First-principles data

With PBEsol, we obtain for F substituting for N (FN) in Hf<sub>2</sub>Nb<sub>2</sub>C<sub>2</sub>PN in I4/mmm, no. 139 (1 of 4 replaced) a cell parameter a of 4.723 Å, a cell parameter along the c axis of 9.249 Å, an average bond length at the dopant site (6 nearest neighbors) of 2.502 Å and a ΔV<sub>atom</sub>/V<sub>atom</sub> of 1.520 %. With PBE, we obtain for the (110) surface of YVSi2 in Pmc21 (9.2 Å film) a work function Φ of 3.92 eV. Calculations on a neutral P vacancy in Al4As3P in P-43m (32-atom cell) with PBE (remark: doubtful: the moment doesn't fit the electron count, so bands are partly filled on this k-mesh) yield a total magnetic moment per cell of 0.830 μB and a largest local spin magnetic moment μ<sub>spin</sub> of 0.037 μB. In experiments on La2O3 (P-3m1), the band gap is 6.0 eV (approximate). Calculations on La<sub>2</sub>O<sub>3</sub> in P-3m1, no. 164 with LDA yield a calculated energy gap of 3.74 eV.